First-principles data

crystal, case, functional, remark, result
t-phase Hf0.5Zr0.5O2 (space group P42/nmc) with 6.25 cation% Y and 6.25 cation% Ta, "fully relaxed, single Hf14Zr14Y2Ta2O64 SQS", HSE06 on r2SCAN+rVV10 geometries, not checked against measurements, calculated VBM–CBM gap (counting any defect levels) 5.52 eV
"monoclinic Hf0.5Zr0.5O2, space group P21/c, doped with cadmium (6.25% of cation sites) and containing 3.12% compensating oxygen vacancies", "fully relaxed, single Hf15Zr15Cd2O62 SQS", HSE06 on r2SCAN+rVV10 geometries, not checked against measurements, calculated VBM–CBM gap (counting any defect levels) 5.04 eV
antipolar orthorhombic (Pbca) Hf0.5Zr0.5O2 with Ce on 6.25% of the cation sites, "clamped to the polar phase's (111) plane at -1% biaxial strain, in its own lowest orientation, one quasi-random Hf15Zr15Ce2O64 cell", r²SCAN, not checked against measurements, calculated VBM–CBM gap (counting any defect levels) 2.53 eV
polar orthorhombic (Pca21) HfO2 with Ca on 3.12% of the cation sites and compensating vacancies on 1.56% of the O sites, "(001) film at +3% biaxial strain, one quasi-random Hf31CaO63 cell, uniform polarization reversal with the polar and spacer layers swapping roles", HSE06 on r2SCAN+rVV10 geometries, -, calculated VBM–CBM gap (at the transition state) 5.28 eV
Sr-substituted polar orthorhombic HfO2 with Sr on 3.12% of cation sites and 1.56% of the O sites vacant to compensate it, "uniform cation-plane-crossing switching path through Pbcm (oxygen crosses), (111) film, ε_biax = -2%, one quasirandom Hf31SrO63 cell", HSE06 on r2SCAN+rVV10 geometries, -, calculated VBM–CBM gap (at the transition state) 5.02 eV
Ca-substituted polar orthorhombic Hf0.5Zr0.5O2 with Ca on 3.12% of cation sites and 1.56% of the O sites vacant to compensate it, "+3% biaxial strain relative to the polar phase's (111) plane, lowest-energy orientation for this phase, one Zr16Hf15CaO63 SQS cell", PBEsol, not checked against measurements, calculated VBM–CBM gap (counting any defect levels) 3.60 eV
polar orthorhombic (Pca21) ZrO2 with Mg on 3.12% of the cation sites and compensating vacancies on 1.56% of the O sites, "stress-free, one quasi-random Zr31MgO63 cell", HSE06 on r2SCAN+rVV10 geometries, not checked against measurements, calculated VBM–CBM gap (counting any defect levels) 5.14 eV
"anatase TiO2:Al,V (1 Al and 1 V at Ti sites, 16-formula-unit cell)", "most stable configuration found, fully relaxed cell, P1 symmetry", LDA, not checked against measurements, calculated VBM–CBM gap 1.79 eV
t-phase Hf0.5Zr0.5O2 (space group P42/nmc) with 12.5 cation% Ga and 12.5 cation% Nb, "fully relaxed, single Hf12Zr12Ga4Nb4O64 SQS", HSE06 on r2SCAN+rVV10 geometries, "not checked against measurements; the tetragonal cell is distorted, and is tetragonal only on average", calculated VBM–CBM gap (counting any defect levels) 4.64 eV
antipolar o-ZrO2 (Pbca) with 3.12% anion-site N doping compensated by V_O on 1.56% of O sites, "variable-cell relaxation to zero stress, Zr32O61N2 supercell", HSE06 on r2SCAN+rVV10 geometries, not checked against measurements, calculated VBM–CBM gap (counting any defect levels) 4.56 eV
Be/Ta co-substituted anatase TiO2 with 1 Be and 2 Ta on the Ti sublattice per 8 f.u., "most stable configuration found, fully relaxed cell, P1 symmetry", HSE06 on r2SCAN+rVV10 geometries, not checked against measurements, calculated VBM–CBM gap 3.80 eV
"Al-Ta co-doped m-Hf0.5Zr0.5O2 (P21/c), 3.12 cat% Al and 3.12 cat% Ta", "fully relaxed, single Hf15Zr15AlTaO64 SQS", HSE06, not checked against measurements, calculated VBM–CBM gap (counting any defect levels) 5.24 eV
van der Waals stack of two identically oriented H-MoTe2 monolayers arranged as AbA BcB, "in-plane lattice strained +4% along both axes, site letters run upward, cations lowercase and anions uppercase", HSE06 on r2SCAN+rVV10 geometries, not checked against measurements, calculated VBM–CBM gap 0.69 eV
t-phase ZrO2 (space group P42/nmc) with 12.5 cation% Gd and 12.5 cation% Nb, "fully relaxed, single Zr24Gd4Nb4O64 SQS", LDA, not checked against measurements; 4f levels left out, calculated VBM–CBM gap (counting any defect levels) 3.27 eV
perovskite-phase SrTiO3 with Ca occupying 4 of the Sr sites in 8 formula units, "one quasi-random cell, (001) film clamped to the lattice of SrVO3, space group Pm", DD-PBE0 on r2SCAN+rVV10 geometries, not checked against measurements; for one orientation of the dopants, calculated VBM–CBM gap 3.69 eV
Ba-substituted polar orthorhombic ZrO2 with Ba on 3.12% of cation sites and 1.56% of the O sites vacant to compensate it, "-3% biaxial strain relative to the polar phase's (001) plane, lowest-energy orientation for this phase, one Zr31BaO63 SQS cell", r2SCAN+rVV10, not checked against measurements, calculated VBM–CBM gap (counting any defect levels) 4.22 eV
"strontium- and zirconium-codoped wurtzite GaN, with 25% and 25% of cation sites occupied, respectively", "fully relaxed, single Ga24Sr12Zr12N48 SQS", LDA, the same calculation in HSE06 missed its lab check, calculated VBM–CBM gap (counting any defect levels) 1.28 eV
polar orthorhombic Hf0.5Zr0.5O2 (space group Pca2₁), "(001) film, biaxial strain ε = -2%, one quasi-random cation arrangement in a Hf16Zr16O64 cell", HSE06 on r2SCAN+rVV10 geometries, not checked against measurements, calculated VBM–CBM gap 5.72 eV
polar orthorhombic ZrO2 (space group Pca2₁), "(011) growth plane, +3% biaxial strain", HSE06 on r2SCAN+rVV10 geometries, not checked against measurements, calculated VBM–CBM gap 5.48 eV
"calcium- and tantalum-codoped wurtzite AlN, with 16.7% and 8.33% of cation sites occupied, respectively", "fully relaxed, single Al36Ca8Ta4N48 SQS", HSE06 on r2SCAN+rVV10 geometries, this method missed its lab check, calculated VBM–CBM gap (counting any defect levels) 2.81 eV
rocksalt-structured AlN with 4.17% of its cation sites taken by Mg and 4.17% by Ti, "fully relaxed, single Al44Mg2Ti2N48 SQS", HSE06 on r2SCAN+rVV10 geometries, this method missed its lab check, calculated VBM–CBM gap (counting any defect levels) 2.93 eV
Pbcn-HfO2 containing 6.25 at.% Ta (cation basis) and 3.12 at.% N (anion basis), "fully relaxed, single Hf30Ta2O62N2 SQS", r²SCAN, not checked against measurements, calculated VBM–CBM gap (counting any defect levels) 4.18 eV
tetragonal (P42/nmc) HfO2 with V on 3.12% of the cation sites and N on 1.56% of the anion sites, "stress-free, one quasi-random Hf31VO63N cell", HSE06, "not checked against measurements; the tetragonal cell is distorted, and is tetragonal only on average", calculated VBM–CBM gap (counting any defect levels) 4.23 eV
"orthorhombic antipolar HfO2 (space group No. 61, Pbca) containing calcium on 6.25% and molybdenum on 6.25% of its cation sites", "fully relaxed, single Hf28Ca2Mo2O64 SQS", PBEsol, not checked against measurements, calculated VBM–CBM gap (counting any defect levels) 1.82 eV
gallium-doped wurtzite Al0.75Sc0.25N (25% of cation sites), "zero external stress, single Al24Sc12Ga12N48 SQS cell, concerted ferroelectric switching via layered hexagonal geometry", HSE06 on r2SCAN+rVV10 geometries, -, calculated VBM–CBM gap (at the transition state) 3.22 eV
"lithium- and tantalum-codoped wurtzite AlN, with 8.33% and 8.33% of cation sites occupied, respectively", "fully relaxed, single Al40Li4Ta4N48 SQS", r²SCAN, the same calculation in HSE06 missed its lab check, calculated VBM–CBM gap (counting any defect levels) 1.13 eV
B3-type Al0.83Sc0.17N with La at 12.5% cation-site occupancy, "fully relaxed, single Al34Sc8La6N48 SQS", r²SCAN, the same calculation in HSE06 missed its lab check, calculated VBM–CBM gap (counting any defect levels) 2.57 eV
Dy-substituted polar orthorhombic HfO2 with Dy on 6.25% of cation sites and 1.56% of the O sites vacant to compensate it, "fully relaxed, single Hf30Dy2O63 SQS", HSE06, not checked against measurements; 4f levels left out, calculated VBM–CBM gap (counting any defect levels) 5.00 eV
superlattice built from repeated rutile TiO2/HfO2 (100) bilayers, "alternating 3 and 1 cation planes, zero stress, space group P2", HSE06 on r2SCAN+rVV10 geometries, not checked against measurements, calculated VBM–CBM gap 3.71 eV
wurtzite AlN with Zn on 25% of the cation sites and Si on 25% of the cation sites, "stress-free, one quasi-random Al24Zn12Si12N48 cell", HSE06 on r2SCAN+rVV10 geometries, this method missed its lab check, calculated VBM–CBM gap (counting any defect levels) 3.64 eV
polar orthorhombic (Pca21) Hf0.25Zr0.75O2, "stress-free, one quasi-random Zr24Hf8O64 cell", HSE06 on r2SCAN+rVV10 geometries, -, calculated VBM–CBM gap 5.62 eV
polar orthorhombic HfO2 (space group Pca2_1) with 3.12% of the cations replaced by Nb and 1.56% of the anions replaced by N, "zero pressure, single Hf31NbO63N SQS realization, uniform (no nucleation or domain walls) switching through the tetragonal phase", HSE06 on r2SCAN+rVV10 geometries, -, calculated VBM–CBM gap (at the transition state) 4.90 eV